Computed values

an isolated pair of neutral He and Ti atoms (lowest electronic state found, relative to the separate atoms) was studied in scalar-relativistic Hartree-Fock (remark: not checked against measurements), where its interaction energy (0.25 Å apart) equals 719.6 eV, its interaction energy (0.3 Å apart) equals 488.1 eV, its interaction energy (0.35 Å apart) equals 339.1 eV, its interaction energy (0.4 Å apart) equals 241.2 eV, its interaction energy (0.45 Å apart) equals 175.8 eV and its interaction energy (0.5 Å apart) equals 131.2 eV.
Within r²SCAN, a free-standing 1.84 nm thick (110) film of CuAl2 [I4/mcm] (17 atomic layers, both faces Al-terminated and cut 1.35 Å above the next Al layer, with 4.9 H atoms/nm² adsorbed in an ordered layer on the top face) is found to have a density of states at the Fermi level (per atom of the conductor) of 0.315 states/(eV atom).
Within r²SCAN, a Ga atom (bonded to 4 O; 3.37 Å from the defect) at interstitial H (charge +1; as a hydroxyl; nearest metals Ga at 2.4 Å, Zn at 2.5 Å, In at 2.7 Å, Ga at 2.8 Å and In at 3.1 Å) in amorphous-phase InGaZnO4 (remark: not checked against measurements; a learned potential made the glass; without the cell's charged background, about 0.2 eV higher per unit of positive charge; with the core hole its sign may differ) is found to have an initial-state Ga 1s binding-energy shift (relative to its element's mean in the defect-free film) of 0.43 eV and an initial-state Ga 1s binding-energy shift (relative to the same atom without the defect) of -0.03 eV.
ZrCl4 adsorbed on a full inhibitor layer of (dimethylamino)trimethylsilane (bound by SiMe3(NMe2) → SiC5H14N* + ½ H2; 2.0 per nm²) on bare (110) face of tungsten (1.48 nm² supercell) was studied in transition-state theory on rev-vdW-DF2//r2SCAN+rVV10 (remark: not checked against measurements; the inhibitors move aside, over an unknown barrier; with estimated vibrations), where its Arrhenius activation energy of molecular desorption (250 °C) equals 1.36 eV, its log10 of the rate constant of molecular desorption in s⁻¹ (150 °C) equals 1.5, its log10 of the rate constant of molecular desorption in s⁻¹ (250 °C) equals 4.6 and its log10 of the rate constant of molecular desorption in s⁻¹ (350 °C) equals 6.7.
Within transition-state theory on ωB97M-V//r2SCAN+rVV10, the reaction Ru(chd)(CO)3 → Ru(chd)(CO)2* + CO (Ru(chd)(CO)3 = tricarbonyl(1,3-cyclohexadiene)ruthenium) at a full inhibitor layer of acetic acid (bound by AcOH + NH2* → C2H3O2* + NH3; 4.3 per nm²), less one molecule per cell, on a-Si3N4 surface bearing 4.3 NH2 groups and 4.3 NH groups per nm² (1.16 nm² surface unit cell, gas-phase pressure of 10 Pa) (remark: not checked against measurements; an unconfirmed saddle; its edge-sharing tetrahedra may be unusually reactive; one patch of a glass that a learned potential made; the slab has a lower form; with estimated vibrations) is found to have a log10 of the net rate per site in s⁻¹, ignoring competing reactions (150 °C) of -8.6, a log10 of the net rate per site in s⁻¹, ignoring competing reactions (250 °C) of -7.0 and a log10 of the net rate per site in s⁻¹, ignoring competing reactions (350 °C) of -5.9.
a two-atom system of uncharged Sc and Ni in free space (zero of energy at infinitely separated atoms, lowest electronic state obtained) was studied in scalar-relativistic LDA (remark: not checked against measurements), where its interaction energy (0.5 Å apart) equals 1063.7 eV, its interaction energy (0.6 Å apart) equals 541.5 eV, its interaction energy (0.7 Å apart) equals 290.6 eV, its interaction energy (0.8 Å apart) equals 165.0 eV, its interaction energy (0.9 Å apart) equals 96.91 eV and its interaction energy (1 Å apart) equals 56.66 eV.
Within ωB97M-V/SMD//B3LYP-D4 with 12 explicit outer waters, the aqueous equilibrium [SnF3]⁻ + F⁻ ⇌ [SnF4]²⁻ (remark: this method missed its lab check; the method's mean absolute error on like measurements is 1.8 log units) is found to have a log10 of the binding constant at 25 °C of -1.0 and a standard Gibbs energy of reaction at 25 °C of 5.7 kJ/mol.
O_{As} in zincblende gallium monoarsenide [F-43m, no. 216] (charge 0, spin 1/2, about C3v symmetry, nucleus: Ga with 3 As at 2.46 Å, with the most spin) was studied in r2SCAN on HSE06 geometries (remark: this charge is never the stable one), where its net spin on the atom (in its Voronoi cell) equals 0.374 electrons.
Within ωB97X-D3(BJ), gaseous InBr3(CO)⁻ (doublet, in loosely held pieces, anion of: tribromo(carbonyl)indium) is found to have a Hirshfeld charge on the In atom of 0.21 e, a least positive Hirshfeld charge on one Br atom of -0.40 e, a most positive Hirshfeld charge on one Br atom of -0.38 e, a Hirshfeld spin population on the In atom of 0.63 and a Hirshfeld spin population on each Br atom of 0.12.
adsorbed SiCl2 on Si-terminated C54-TiSi2(111) was studied in detailed balance with unit sticking on rev-vdW-DF2 (remark: this method missed its lab check on binding energies), where its log10 of the desorption rate constant in s⁻¹ (200 °C) equals -3.2, its log10 of the desorption rate constant in s⁻¹ (300 °C) equals 0.2 and its log10 of the desorption rate constant in s⁻¹ (400 °C) equals 2.6.
Within ωB97M-V//r2SCAN+rVV10, the reaction Li* + CO(g) → Li(CO)* at a top Li atom (originally bonded to 5 F) on LiF(100) (1.18 nm² surface cell) (remark: not checked against measurements) is found to have a reaction energy of the ligand's uptake of -0.14 eV.
the gas-phase reaction HN(CH3)2 + Si(OCH3)(OSiH3)3 → CH3OH + Si(OSiH3)3(N(CH3)2) (second reactant: a molecular model of a methoxy group; surface modeled: silica) was studied in transition-state theory with Eckart tunneling on PBE0-D3(BJ)//ωB97X-D3(BJ) (remark: not checked against measurements), where its log10 of the rate constant in cm³ molecule⁻¹ s⁻¹ (100 °C, high-pressure limit) equals -30.2, its log10 of the rate constant in cm³ molecule⁻¹ s⁻¹ (200 °C, high-pressure limit) equals -27.5, its log10 of the rate constant in cm³ molecule⁻¹ s⁻¹ (300 °C, high-pressure limit) equals -25.6 and its log10 of the rate constant in cm³ molecule⁻¹ s⁻¹ (400 °C, high-pressure limit) equals -24.3.